Calculated properties

- amorphous In-Ga oxide (In:Ga = 2:1), Ga atom (bonded to 4 O; to 5 O without the defect; 2.11 Å from the defect) at an O vacancy holding two H (charge +2; as one H on metal and a hydroxyl; the missing O was bonded to 1 In and 2 Ga; nearest metals Ga at 2.0 Å, Ga at 2.1 Å, In at 2.4 Å, In at 3.0 Å and Ga at 3.7 Å): HSE06 on r2SCAN geometries (remark: such values missed their lab check; a learned potential made the glass) ⁷¹Ga QCC (C_Q) 19.9 MHz
- bixbyite In2O3 exposing an adsorbate-free (111) plane, F atom (in F5Mo; bonded to Mo, and to In of the surface; F-Mo 2.07 Å, F-surface In 2.17 Å) of reacted MoF6 (split into F5MoO (with O from the slab, on In) and F (on In)), adsorbed at an areal density of 0.56/nm²: r2SCAN ΔSCF on r2SCAN+rVV10 geometries (remark: not checked against measurements; other products may be lower) F 1s BE shift (reference: F attached to Mo in MoF6 vapor) -2.97 eV, F 1s CLS in the initial-state approximation, relative to F bonded to Mo in isolated MoF6 molecules -2.07 eV, F 1s BE shift due to final-state effects, referenced to F bound to Mo in MoF6 vapor -0.90 eV
- in-plane diffusion of Mn in the Σ3 (112)/[1-10] symmetric tilt GB of BCC Mo: DFT (r2SCAN) (remark: this method missed its lab check) relative energy of substitutional Mn, referenced to the most stable Mn state there 0.00 eV, energy of the Mn_Mo–v_Mo pair above the most favourable Mn configuration there 2.58 eV, excess energy of interstitial or interstitialcy Mn over the most favorable Mn state there 3.61 eV
- Si3N4 on polar Al0.25Ga0.75N surfaces, N vacancy (charge +3; 5.8 Å into the Al0.25Ga0.75N from the interface at the N face (000-1) of Al0.25Ga0.75N; nearest its centre are Al at 2.4 Å, Ga at 2.4 Å and Ga at 2.4 Å) in a stack: PBEsol on HSE06 geometries (remark: atoms' shifts narrowly missed their lab check; one small model of the interface) initial-state N 1s binding-energy shift caused by the defect (one atom 3.2 Å from the defect's centre, the 4th highest in value of 4 sorts there) 1.01 eV, mean defect-induced initial-state ΔE_B(N 1s) over 2 atoms 3.2 Å from the defect's centre (3rd highest of 4 groups there) 1.25 eV, mean defect-induced initial-state ΔE_B(N 1s) over 2 atoms 3.2 Å from the defect's centre (2nd highest of 4 groups there) 1.32 eV, defect-induced N 1s XPS binding energy shift in the initial-state approximation for the one atom of the highest-valued of 4 types located 3.2 Å from the center of the defect 1.40 eV, defect-induced initial-state N 1s binding-energy shift for one atom 3.3 Å from the defect center (lower-valued of 2 site types at that distance) 1.39 eV, defect-induced N 1s XPS binding energy shift in the initial-state approximation for the one atom of the higher-valued of 2 types located 3.3 Å from the center of the defect 1.46 eV
- reaction AlH3(N(CH3)3)* → AlH2(N(CH3)3)* + H* on Al-terminated Al3Ta(110) precovered with 8.6 CH3O per nm², slab area 1.4 × 10⁻¹⁴ cm² per cell: r2SCAN+rVV10//rev-vdW-DF2 (remark: the same calculation in rev-vdW-DF2 missed its lab check on clean surfaces' barriers; an adsorbed state may be short-lived; it may split as it lands; the layer has a lower arrangement that the search missed; the surface itself rearranges; the layer rearranges into a higher form than its reference, and a lower one may exist; only an estimate, as no saddle converged) activation barrier relative to the adsorbed reactant 0.43 eV
- polar o-phase HfO2 (Pca2_1) doped with Mg on 3.12% of cation sites, with 1.56% of the O sites vacant for charge compensation and a further 1.56% vacant uncompensated, zero stress, single Hf31MgO62 SQS cell, homogeneous polarization switching with polar and spacer layers interchanged: DFT (r2SCAN) (remark: not checked against measurements) energy of the polarization-reversed state with respect to the starting state, for a fixed dopant arrangement 24.9 meV per formula unit, P_s along c (ΔP/2) 49.1 μC cm⁻²
- cubic ordered Mg0.25Zn0.75Se (P-43m), point defect Pt_{Mg}, chemically ordered alloy: hybrid DFT (HSE06) (remark: a charge may not be stable) lower end of the stable charge-state range -2 e
- isolated Pt adatom on Ru(0001) at an A step (square microfacet): transition-state theory on r2SCAN+rVV10 with PBEsol's prefactor (remark: this method missed its lab check on barriers; the slab's magnetism may be an artefact) k_hop,down per path (T = 25 °C) 7.8 s⁻¹, k_hop,down per path (T = 100 °C) 1500 s⁻¹, k_hop,down per path (T = 250 °C) 600000 s⁻¹, k_hop,down per path (T = 400 °C) 1.7e+07 s⁻¹
- m-zirconia, N_{O}-Ti_{Zr} associate, charge +3, on the O site with 3 Zr at 2.05 to 2.16 Å, atom: Ti with 6 O at 1.91 to 2.54 Å and 1 N at 1.99 Å, part of the defect: PBEsol ΔSCF on r2SCAN geometries (remark: such values missed their lab check, which had only other elements) Ti 2p binding energy minus that of titanium substituting for zirconium in charge state 0 0.03 eV
- reconstructed amorphous InGaZnO4 with OH, then OH replaced by Cl at 3.4 per nm², recoil ejection of InCl from the surface, recoil: 14.02 eV to whole InCl, direction: outward normal, In-O bonds to surface: 4, depth of group's In below highest atom: 1.89 Å, cell: 1.16 nm², temperature: 0 K, one trajectory: r2SCAN molecular dynamics (remark: a learned potential made the glass) ΔE_pot(t = 13.3 fs) 1.24 eV, ΔE_pot(t = 25.3 fs) 2.30 eV, ΔE_pot(t = 40.3 fs) 3.85 eV, ΔE_pot(t = 55.3 fs) 5.00 eV, ΔE_pot(t = 73.3 fs) 6.16 eV, ΔE_pot(t = 95.8 fs) 7.99 eV
- hexagonal TaN (tantalum nitride) (P-62m), vacancy-mediated Al diffusion, Ta-substitutional, in a pair with V_Ta, rich limits at Δμ_i = 0 or zero vacancy formation energy, whichever is reached first, without other compounds: DFT (r2SCAN) (remark: this method missed its lab check; may not be converged with the cell's size; diffusion in real samples may be far faster) Ta-rich activation energy for diffusion via equilibrium vacancies 6.83 eV, N-rich activation energy for diffusion via equilibrium vacancies 4.13 eV
- Sc in place of one Si atom 5.1 Å below the Si-terminated C49-TiSi2(021) surface, axes a < c < b: BEEF-vdW on rescaled rev-vdW-DF2 geometries (remark: the same calculation in rev-vdW-DF2 missed its lab check on pure metals; the real surface would probably be partly covered by its own adatoms) E_sub (Sc replacing Si, solid Sc and Si as references) 1.37 eV